Calculations on Sn3TiS8 (P3m1) (-2% uniaxial strain along [1-100]) with r2SCAN+D3(BJ) yield a calculated minimum vertical band gap of 0.745 eV. Calculations on Sr2AgO2I (R-3m) (on the lattice of Sr2AgO2Br) with HSE06 yield a calculated band gap Eg of 3.76 eV.